{"formula": "K3Cu8Co2S8", "sg": "I4/mmm, tetragonal", "xc": "r2SCAN", "remark": "the magnetic order is undecided", "magnetic moment [μB/atom]": 0.24}
{"formula": "Sc2MnAlB2", "sg": "Cm, monoclinic", "xc": "r2SCAN", "volume [Å³/atom]": 14.6}
{"formula": "P3N5", "sg": "Pna21", "xc": "r2SCAN", "shear modulus [GPa]": 88, "Young's modulus [GPa]": 200}
{"formula": "Co3Ni4Pt", "sg": "P4/mmm, tetragonal", "case": "(112) surface", "xc": "r2SCAN", "surface energy [J/m2]": 2.02}
{"formula": "BeSiN2", "sg": "P-4m2", "xc": "r2SCAN, quasi-harmonic to first order", "mean linear thermal expansion at 300 K by r2SCAN [10⁻⁶/K]": 3.1, "mean linear thermal expansion from 300 to 1000 K by r2SCAN [10⁻⁶/K]": 5.4, "mean Grüneisen parameter at 300 K by r2SCAN": 0.88, "thermal pressure coefficient at 300 K by r2SCAN [MPa/K]": 2.21}
{"formula": "NiHfS3", "sg": "C2/m", "xc": "r2SCAN+rVV10", "magnetic moment [μB/atom]": 0.00}
{"formula": "Ni2CoTe2", "sg": "R-3m, rhombohedral", "xc": "r2SCAN", "magnetic moment [μB/atom]": 0.00}
{"formula": "Cr2GeC MAX phase", "case": "(20-23) surface", "xc": "r2SCAN", "surface energy [J/m2]": 1.71}
{"formula": "Ti2SnO6", "sg": "P-421m", "xc": "r2SCAN+rVV10", "density [g/cm³]": 5.26, "energy above competing phases [meV/atom]": 17, "cohesive energy [eV/atom]": 6.26}
{"formula": "RuV2O6", "sg": "Pbcn", "xc": "r2SCAN+U", "magnetic moment [μB/atom]": 0.00}
{"formula": "Co3Pt4Sb", "sg": "I4/mmm, tetragonal", "xc": "r2SCAN", "volume [Å³/atom]": 14.6}
{"formula": "Sc2TiPd4SbTe3", "sg": "P-42m, tetragonal", "xc": "r2SCAN", "volume [Å³/atom]": 22.8}
{"formula": "CuCoO(AsO4)", "sg": "P-1, triclinic", "xc": "r2SCAN+U+rVV10", "density [g/cm³]": 5.50, "energy above competing phases [meV/atom]": 36, "states at Fermi level [per eV per atom]": 0.08}
{"formula": "Sr2RhO5", "sg": "P212121, orthorhombic", "case": "(103) surface", "xc": "r2SCAN", "remark": "may be polar", "surface energy [J/m2]": 0.79}
{"formula": "SnCN2", "sg": "Pnma, orthorhombic", "case": "ISPIN = 1", "xc": "r2SCAN", "formation energy [eV/atom]": 0.13}
{"formula": "CoMnO2(BO3)", "sg": "P21/c, monoclinic", "xc": "r2SCAN+U", "density [g/cm³]": 5.05, "energy above competing phases [meV/atom]": 57}
{"formula": "Sr2ZrSe4", "sg": "Pbam", "xc": "r2SCAN", "volume [Å³/atom]": 28.6}
{"formula": "MgGeO3", "sg": "R-3c", "experiment": "MgGeO3 (phase not stated): formation enthalpy = -1208.3 kJ/mol (298 K)", "xc": "r2SCAN", "formation energy [eV/atom]": -2.14}
{"formula": "CsFe12Si16O48", "sg": "P1, triclinic", "xc": "r2SCAN+U+rVV10", "magnetic moment [μB/atom]": 0.01}
{"formula": "Mg2Ga2O5", "sg": "C2/m, monoclinic", "case": "ISPIN = 1", "xc": "r2SCAN", "density [g/cm³]": 4.85, "cohesive energy [eV/atom]": 5.06}
{"formula": "InAl2TiO6", "sg": "P63/m, hexagonal", "xc": "r2SCAN+U", "formation energy [eV/atom]": -2.96}
{"formula": "Ag2Zn2SiO5", "sg": "C2, monoclinic", "xc": "r2SCAN", "magnetic moment [μB/atom]": 0.00}
{"formula": "CuAl2-type Mn2B", "case": "(321) surface", "xc": "r2SCAN", "surface energy [J/m2]": 2.70}
{"formula": "Si2Te3", "sg": "C2/c", "xc": "rev-vdW-DF2", "volume [Å³/atom]": 32.0}
{"formula": "Au3HSe2O8", "sg": "C2/m", "xc": "r2SCAN", "bulk modulus [GPa]": 27}
{"formula": "Ga2V3S6", "sg": "P-3m1, trigonal", "xc": "r2SCAN", "volume [Å³/atom]": 19.1}
{"formula": "Nb2Fe3Zn", "sg": "P63/mmc", "xc": "r2SCAN+rVV10", "bulk modulus [GPa]": 173}
{"formula": "GaSi2Sb", "sg": "P-42m, tetragonal", "xc": "r2SCAN+rVV10", "formation energy [eV/atom]": -0.02}
{"formula": "Cu2MoO3", "sg": "P21/m, monoclinic", "xc": "PET-MAD, harmonic, on a structure that the potential relaxed and DFT didn't", "lowest optical phonon at Γ (negative if imaginary) by a learned potential [cm⁻¹]": -144, "highest phonon at Γ without the LO shift by a learned potential [cm⁻¹]": 983, "lowest phonon among the waves that double the cell (negative if imaginary) by a learned potential [cm⁻¹]": -144, "most imaginary phonon (negative, or 0 if there is none) by a learned potential [cm⁻¹]": -144, "top of the phonon spectrum by a learned potential [cm⁻¹]": 1020}
{"formula": "Cu3O4", "sg": "P-1, triclinic", "xc": "r2SCAN", "volume [Å³/atom]": 11.4}
{"formula": "Ti6IrCu", "sg": "P21/m", "xc": "r2SCAN", "remark": "the magnetic order is undecided", "magnetic moment [μB/atom]": 0.00}
{"formula": "Ti4O3N", "sg": "Pm-3m", "xc": "r2SCAN", "formation energy [eV/atom]": -2.38}